Computed values

otherwise clean Si(001)-2×1 with rebonded SB steps, reaction H* + H* → H2(g) (recombinative desorption) at the two atoms of the upper terrace's last dimer (Si-H and Si-H), 4.73 nm² cell by transition-state theory on rev-vdW-DF2//r2SCAN+rVV10 (remark: r2SCAN+rVV10 missed its lab check on barriers; the steps were kept buckled, though a level form with spins is lower in some methods) → log10(k/s⁻¹) at 400 °C -2.9, log10(k/s⁻¹) at 600 °C 0.9, log10(k/s⁻¹) at 800 °C 3.3, log10(k/s⁻¹) at 1000 °C 4.9
hydroxylated α-cristobalite SiO2(101) with 4.9 single silanols per nm², reaction O-H* + YCp3 → O-Y(C5H5)2* + CpH (first ligand exchange), 1.63 nm² supercell by transition-state theory on HSE06-D3(BJ)//r2SCAN+rVV10 (remark: r2SCAN+rVV10 missed its lab check on barriers; the products lie above the transition state) → base-10 logarithm of the rate constant (s⁻¹) at 100 °C, with the adsorbed state as the initial state 4.8, base-10 logarithm of the rate constant (s⁻¹) at 200 °C, with the adsorbed state as the initial state 6.5, base-10 logarithm of the rate constant (s⁻¹) at 300 °C, with the adsorbed state as the initial state 7.6, base-10 logarithm of the rate constant (s⁻¹) at 400 °C, with the adsorbed state as the initial state 8.4
clean Si(001)-(2×1), reaction SiH3CH3(g) → SiH2CH3* + H* (dissociative adsorption; SiH2CH3 goes to the Ge atom and H to the Si atom) at neighbouring atoms of two dimers in one row (bare Si and bare Ge), 2.36 nm² supercell by transition-state theory on rev-vdW-DF2//r2SCAN+rVV10 (remark: r2SCAN+rVV10 missed its lab check on barriers; a state with two lone dangling bonds may have a lower, spin-polarized form) → base-10 logarithm of the rate constant (s⁻¹) at 800 °C, with the adsorbed state as the initial state 9.7, base-10 logarithm of the rate constant (s⁻¹) at 1000 °C, with the adsorbed state as the initial state 10.1
hydrogen-covered germanium (001)-2×1 surface with its in-plane lattice parameter changed by −1.5%, reaction H* + H* → H2(g) (recombinative desorption) with one atom from each of two neighbouring top atoms that aren't dimerised (GeH-H and GeH-H), 2.48 nm² supercell by transition-state theory on RPBE//r2SCAN+rVV10 (remark: r2SCAN+rVV10 missed its lab check on barriers; a lower path may exist) → log10(k/s⁻¹) at 300 °C -0.6, log10(k/s⁻¹) at 400 °C 1.8, log10(k/s⁻¹) at 500 °C 3.6